Simulation summary

cubic LaYAgAu in F-43m, no. 216 | r²SCAN | volume-normalized absorption cross section of a small nanosphere in water (400–700 nm): 29 μm²/μm³ | volume-normalized absorption cross section of a small nanosphere in water (700–1350 nm): 7.5 μm²/μm³
tetragonal Sc2Rh5P2 in P4/mmm, no. 123 | r²SCAN | volume-normalized absorption cross section of a small nanosphere in water (400–700 nm): 14 μm²/μm³ | volume-normalized absorption cross section of a small nanosphere in water (700–1350 nm): 3.7 μm²/μm³
rhombohedral AgPdSe2 in R-3m, no. 166 | r²SCAN | volume-normalized absorption cross section of a small nanosphere in water (400–700 nm): 34 μm²/μm³ | volume-normalized absorption cross section of a small nanosphere in water (700–1350 nm): 3.7 μm²/μm³
tetragonal BaSnSe2F in P4/nmm, no. 129 | r²SCAN+rVV10 | volume-normalized absorption cross section of a small nanosphere in water (400–700 nm): 11 μm²/μm³ | volume-normalized absorption cross section of a small nanosphere in water (700–1350 nm): 7.8 μm²/μm³
tetragonal ZrInBi in P4/nmm, no. 129 | r²SCAN+rVV10 | volume-normalized absorption cross section of a small nanosphere in water (400–700 nm): 11 μm²/μm³ | volume-normalized absorption cross section of a small nanosphere in water (700–1350 nm): 3.1 μm²/μm³
Y4InAl3 in P4/mmm | r²SCAN | volume-normalized absorption cross section of a small nanosphere in water (400–700 nm): 13 μm²/μm³ | volume-normalized absorption cross section of a small nanosphere in water (700–1350 nm): 3.2 μm²/μm³
orthorhombic Pt2Sb in Cmc21, no. 36 | r²SCAN | volume-normalized absorption cross section of a small nanosphere in water (400–700 nm): 11 μm²/μm³ | volume-normalized absorption cross section of a small nanosphere in water (700–1350 nm): 3.3 μm²/μm³
cubic TmNi4Cd in F-43m, no. 216 | r²SCAN | volume-normalized absorption cross section of a small nanosphere in water (400–700 nm): 22 μm²/μm³ | volume-normalized absorption cross section of a small nanosphere in water (700–1350 nm): 4.0 μm²/μm³
monoclinic Mg3ZnGa3 in C2/m, no. 12 | r²SCAN | volume-normalized absorption cross section of a small nanosphere in water (400–700 nm): 7.7 μm²/μm³ | volume-normalized absorption cross section of a small nanosphere in water (700–1350 nm): 4.2 μm²/μm³
orthorhombic Y2Ni2SiC in Immm, no. 71 | r²SCAN | volume-normalized absorption cross section of a small nanosphere in water (400–700 nm): 19 μm²/μm³ | volume-normalized absorption cross section of a small nanosphere in water (700–1350 nm): 8.0 μm²/μm³
orthorhombic La3Mg2Ga9 in Immm, no. 71 | r²SCAN | volume-normalized absorption cross section of a small nanosphere in water (400–700 nm): 11 μm²/μm³ | volume-normalized absorption cross section of a small nanosphere in water (700–1350 nm): 4.0 μm²/μm³
orthorhombic NbRhSi in Pnma, no. 62 | r²SCAN | volume-normalized absorption cross section of a small nanosphere in water (400–700 nm): 11 μm²/μm³ | volume-normalized absorption cross section of a small nanosphere in water (700–1350 nm): 3.1 μm²/μm³
Mo2Rh5Pt2 in C2/m | r²SCAN | volume-normalized absorption cross section of a small nanosphere in water (400–700 nm): 7.1 μm²/μm³ | volume-normalized absorption cross section of a small nanosphere in water (700–1350 nm): 2.1 μm²/μm³
rhombohedral CaPd4CuGa2 in R-3m, no. 166 | r²SCAN | volume-normalized absorption cross section of a small nanosphere in water (400–700 nm): 27 μm²/μm³ | volume-normalized absorption cross section of a small nanosphere in water (700–1350 nm): 6.0 μm²/μm³
cubic Nb6SnTe in Pm-3, no. 200 | r²SCAN | volume-normalized absorption cross section of a small nanosphere in water (400–700 nm): 9.7 μm²/μm³ | volume-normalized absorption cross section of a small nanosphere in water (700–1350 nm): 3.6 μm²/μm³
CsTa4S8 in R-3m | r²SCAN+rVV10 | volume-normalized absorption cross section of a small nanosphere in water (400–700 nm): 26 μm²/μm³ | volume-normalized absorption cross section of a small nanosphere in water (700–1350 nm): 9.8 μm²/μm³